First-principles data

Compound & Space group & Method & Result & expt. \\
\hline
BaCrO4 & Pnma & r2SCAN shifted to the HSE06 gap & n∞ 2.02; high-frequency dielectric constant 4.10; optical constant n at 589 nm 2.09; long-wavelength birefringence 0.042; double refraction for 589 nm light 0.044; Abbe coefficient 21 & refractive index 1.96 (hashemite, at 589 nm, orthorhombic) \\
Ca2Rh5GaB2 & P4/mbm & r2SCAN & volume per atom 13.8 Å^3/atom & - \\
LaSnO & P4/nmm, no. 129 & r2SCAN & volume-normalized absorption cross section of a small nanosphere in water (400–700 nm) 17 μm²/μm³; volume-normalized absorption cross section of a small nanosphere in water (700–1350 nm) 4.5 μm²/μm³ & - \\
NbRhIrIn & I-4m2, no. 119 & r2SCAN & imaginary part of the interband dielectric function at 3 eV 25; imaginary part of the interband dielectric function at 5 eV 10 & - \\